Computed values

the reaction CH₃N(CH₂)CH₂C(CH₂)O* + O* → CH₂N(CH₂)CH₂C(CH₂)O* + OH* on the Cu(111) surface was studied in rev-vdW-DF2, where its C-H distance in the transition state (breaking bond) equals 1.41 Å, its H-O distance in the transition state (forming bond) equals 1.18 Å, its magnitude of the transition state's imaginary frequency (rigid slab) equals 1202 cm-1, its net Bader charge on the adsorbate in the transition state equals -1.09 e and its zero-point correction to the forward barrier equals -0.17 eV.